| compound | case | method | remark | ⁷⁵As nuclear quadrupole coupling constant [MHz] | N↑ − N↓ in the atom's Voronoi cell [electrons] |
|---|---|---|---|---|---|
| cubic GaAs | gallium antisite on the arsenic site neighboring an arsenic antisite on the gallium site (Ga_As–As_Ga), charge +1, spin 1/2, about Cs symmetry, nucleus: As with 4 Ga at 2.44 to 2.48 Å, 3.98 Å from the atom with the most spin, mean of 2 alike | DD-PBE0 on HSE06 geometries | probably depends on the cell's size; sensitive to the k-mesh | 14.7 | 0.067 |